Calculated properties

## ordered In0.5Ga0.5P0.5Sb0.5 (#156), -1% (0001) biaxial strain
PBEsol results
cell volume per atom: 26.6 Å³/atom

## ordered Mg0.4Cd0.6S0.6Se0.4 (#160)
r2SCAN results
cell volume per atom: 25.7 Å³/atom